Computed values

DD-PBE0 on HSE06 geometries gives Fe incorporated on the Si sublattice in 3C-SiC (3C polytype, charge +2, spin 1, about Td symmetry, nucleus: C with 4 Si at 1.88 to 1.90 Å, 4.74 Å from the atom with the most spin, mean of 12 alike) (remark: may be spin-contaminated) an isotropic HFCC for ¹³C of 0.49 MHz, a dipolar ¹³C hyperfine coupling constant T (A∥ = a_iso + 2T) of -0.50 MHz and a Voronoi spin population of the atom of -0.012 electrons.